Calculated properties

formula  system  theory  remark  result
saddle point for F migration into the Cu(100) surface  the most weakly bound atom of an adsorbed layer of 5.1 F atoms/nm² (3 per cell), with the others left on the surface, between its most stable site on the surface and that 2.15 to 4.3 Å deep  rev-vdW-DF2  the saddle leads to a state with another adatom moved  lower of the two F vibrational frequencies perpendicular to the path (host atoms fixed) 263 cm-1; F local vibrational mode (LVM) frequency, higher of two normal to the migration path, host frozen 374 cm-1
excess fluorine atom in a-Ta50Si20N30  in one cell, at the highest saddle of the easiest endless path, with nearby atoms Ta 2.11, Ta 2.17, N 2.31, N 2.37, Ta 2.40, Ta 2.48, Ta 2.65 Å away  r2SCAN meta-GGA  a learned potential made the glass; no mode is imaginary here, as the unstable one also moves the host  wavenumber of the lowest of three localised fluorine modes in a rigid host 178 cm-1; middle of the three F normal-mode frequencies in a rigid host 335 cm-1; frequency of the highest of three localized F vibrations with the host held fixed 455 cm-1